Within HSE06 on r²SCAN geometries, an In atom (neighbours O at 2.02, 2.08, 2.12 and 2.15 Å; nearest metal Zn at 3.28 Å; 6.05 Å from the defect) at an O vacancy (charge +1; the missing O was bonded to 1 In, 1 Ga and 1 Zn; nearest metals In at 1.8 Å, Zn at 2.1 Å, Ga at 2.8 Å, In at 3.0 Å and Ga at 3.3 Å) in low-density non-crystalline InGaZnO₄ (mass density 5.24 g/cm³) (remark: not checked against measurements; a learned potential made the glass; this method's Ga and In couplings were 30 to 70% too small in two measured radicals; the isotropic part lacks core polarization; this form is never the stable one in HSE06) is found to have an isotropic hyperfine constant A_iso of ¹¹⁵In of 24.7 MHz, a smallest-magnitude eigenvalue of the In-115 hyperfine matrix of 24.4 MHz, a ¹¹⁵In hyperfine coupling tensor principal component (intermediate in magnitude) of 24.5 MHz and a largest-magnitude eigenvalue of the In-115 hyperfine matrix of 25.1 MHz.